Crystal & Space group & Case & Functional & Remark & Result \\
\hline
Sn2Pd9Fe & P4/mmm & neutral Pd_Sn defect, supercell of 24 atoms & r2SCAN meta-GGA & - & density of states within about 0.4 eV of the Fermi level 0.688 states/eV per atom; spin polarisation near the Fermi level -15.05 %; net spin moment of the cell 9.275 μB; largest spin moment on one atom 3.632 μB \\
NbAu2 & P6/mmm & Ni substituting for Au, 1 in 18 & PBEsol+DMFT & - & largest lasting moment of a d shell in the paramagnet 0.101 μB; largest instantaneous moment of a d shell 1.777 μB \\
Sn2Pd4ScY & R-3m & (11-20) surface plane, film 9.3 angstroms in thickness & r²SCAN+SOC & - & density of states within about 0.2 eV of the Fermi level 0.562 states/eV per atom \\
At2Br & C2 & two-dimensional structure, layer count 3 & HSE06+D3(BJ) & - & theoretical band gap 1.60 eV \\
NbMoCo4 & P-3m1 & (10-10) surface, 12.1 Å film & DFT (PBEsol) & - & theoretical band gap 0.00 eV \\
In2Pd & Fddd & - & HSE06 hybrid DFT & doubtful: it includes the strain energy of another functional's geometry & formation energy -0.54 eV/atom \\
ZrCaLi2As4 & P4mm & neutral v_Zr defect, supercell of 32 atoms & DFT (PBEsol) & - & density of states within about 0.4 eV of the Fermi level 0.437 states/eV per atom \\
ilmenite NiTiO3 & R-3 & Hf substituting for Ti, 1 in 8 & HSE06 hybrid DFT & not the ground state & substitution energy -0.54 eV \\